First-principles data

Q: What does PBEsol give for AgCo4Ni3 intermetallic (space group C2/m, no. 12)?
A: The ΔHf is 0.18 eV/atom.

Task: estimate the r2SCAN-L result for Sc2Rh6B (scandium rhodium boride) (space group Fm-3m, no. 225).
Answer: ΔHf -0.75 eV/atom

Q: What does MACE-MPA-0 (machine-learned potential) give for Rh8Li3ZnGe4 (rhodium lithium zinc germanide) (space group I4/mmm, no. 139)?
A: The ΔHf is -0.49 eV/atom.

Task: estimate the r2SCAN result for Zr4RhMn intermetallic (space group I422, no. 97).
Answer: ΔHf -0.23 eV/atom

Task: estimate the r2SCAN result for MnFe4Co2Pd intermetallic (space group P42/mmc, no. 131).
Answer: ΔHf -0.04 eV/atom

Task: estimate the PBEsol result for TiNiCo2 intermetallic (space group P4/mmm, no. 123).
Answer: ΔHf -0.36 eV/atom

Task: estimate the r2SCAN+rVV10 result for Ga2B2N3P (space group R3m, no. 160).
Answer: ΔHf -0.48 eV/atom

Q: What does SevenNet-l3i5 (machine-learned potential) give for CuAlF4 (copper aluminum fluoride) (space group P-43m, no. 215)?
A: The ΔHf is -2.58 eV/atom.

Task: estimate the r2SCAN+rVV10 result for Sc5HfMn4 intermetallic (space group P4/mmm, no. 123).
Answer: ΔHf -0.04 eV/atom

Task: estimate the r2SCAN result for Ga5Al2P5Sb2 (space group R3m, no. 160).
Answer: ΔHf -0.40 eV/atom

Task: estimate the LDA result for Sc4SbS3 (space group Pmm2, no. 25) (remark: doubtful: it includes the strain energy of another functional's geometry).
Answer: ΔHf -1.79 eV/atom

Task: estimate the PBEsol result for Ca2AlGaN2 (calcium aluminum gallium nitride) (space group P4mm, no. 99).
Answer: ΔHf -0.86 eV/atom

Q: What does optB88-vdW give for Al2NP (space group Cm, no. 8) (remark: doubtful: it includes the strain energy of another functional's geometry)?
A: The ΔHf is -1.01 eV/atom.

Task: estimate the LDA result for GaTaO4 (gallium tantalum oxide) (space group Cmmm, no. 65).
Answer: ΔHf -2.77 eV/atom

Task: estimate the HSE06 result for Cs2KInF4 (space group Cm).
Answer: ΔHf -2.49 eV/atom

Q: What does PBEsol give for CuCoSnTe4 (copper cobalt tin telluride) (space group Imma, no. 74)?
A: The ΔHf is -0.09 eV/atom.

Q: What does LAK give for Hf7Mo intermetallic (space group I4/mmm, no. 139) (remark: doubtful: it includes the strain energy of another functional's geometry)?
A: The ΔHf is 0.20 eV/atom.

Q: What does SevenNet-0 (machine-learned potential) give for LaGeTaO6 (space group P42nm)?
A: The ΔHf is -2.57 eV/atom.

Task: estimate the PBEsol result for Pd6Cu2B (palladium copper boride) (space group Fm-3m, no. 225).
Answer: ΔHf -0.14 eV/atom

Task: estimate the PBEsol result for MoWAl2Co4 (space group Amm2).
Answer: ΔHf -0.12 eV/atom

Q: What does PBEsol give for CoPt2Al4 intermetallic (space group C2/m, no. 12)?
A: The ΔHf is -0.58 eV/atom.

Q: What does r2SCAN give for Pb4V3O10 (space group I4/mmm)?
A: The ΔHf is -2.00 eV/atom.

Q: What does BEEF-vdW give for Cs2ReF2I4 (space group I4/mmm)?
A: The ΔHf is -1.45 eV/atom.

Task: estimate the MACE-MPA-0 (machine-learned potential) result for Nb2Ru3Mo4 intermetallic (space group P-3m1, no. 164).
Answer: ΔHf 0.07 eV/atom